Calculated properties

Bi2MgZrO6 (R3) | r²SCAN | frequency of the highest phonon mode: 686 cm⁻¹ | highest zone-centre LO frequency: 686 cm⁻¹ | average phonon frequency: 300 cm⁻¹ | Debye temperature from the mean phonon frequency: 576 K | largest phonon band gap: 38 cm⁻¹ | vibrational zero-point energy: 55.9 meV atom⁻¹